First-principles data

Formula  System  Theory  Lower end of the Ge–Ge bond-length range [Å]  max. Ge-Ge bond distance [Å]  Ge–O bond length to the adsorbate [Å]
Ge(100)-p(2×2) (clean, buckled dimers)  surface Ge atom (bonded to 3 Ge, and to O of the adsorbate; 0.6 Å below the adsorbate-free surface's top heavy atom) beside intact adsorbed iPrOH, surface coverage 0.78 nm⁻²  r2SCAN+rVV10  2.47  2.56  2.12